Simulation summary

| Formula | Symmetry | Method | Result |
|---|---|---|---|
| ScAuGa | P-62m | r2SCAN | mean atoms-in-molecules (AIM) charge on Sc 1.64 e; mean atoms-in-molecules (AIM) charge on Au -1.67 e; mean atoms-in-molecules (AIM) charge on Ga 0.03 e |
| CsRbPdH2 | R3m | r2SCAN+rVV10 | mean atoms-in-molecules (AIM) charge on Cs 0.72 e; mean atoms-in-molecules (AIM) charge on Rb 0.78 e; mean atoms-in-molecules (AIM) charge on Pd -0.55 e; mean atoms-in-molecules (AIM) charge on H -0.47 e |
| TaV5Cr6 | Cmmm | r2SCAN | mean atoms-in-molecules (AIM) charge on Ta 0.04 e; mean atoms-in-molecules (AIM) charge on V 0.48 e; mean atoms-in-molecules (AIM) charge on Cr -0.41 e |
| MgAl4O7 | C2/c | r2SCAN | mean atoms-in-molecules (AIM) charge on Mg 1.77 e; mean atoms-in-molecules (AIM) charge on Al 2.57 e; mean atoms-in-molecules (AIM) charge on O -1.72 e |